Simulation summary

At the r²SCAN level, Sb substituting for Si at the Σ9 (221)[1-10] symmetric tilt grain boundary in fluorite CoSi2 (most stable solute configuration, Γ = 1/1.27 atoms/nm²) shows a shortest Sb-Co distance from the solute of 2.45 Å, a shortest Sb-Si distance from the solute of 2.71 Å, a Bader charge of the Sb solute of 0.36 e and a Voronoi volume of the Sb solute of 16.5 Å³.